Compound	Space group	Method	Remark	Highest zone-center phonon [cm⁻¹]
rhombohedral SrGeF	R-3m	r²SCAN	without LO-TO splitting	274
rhombohedral Pb3(AsO4)2	R-3m	r²SCAN+rVV10	without LO-TO splitting	842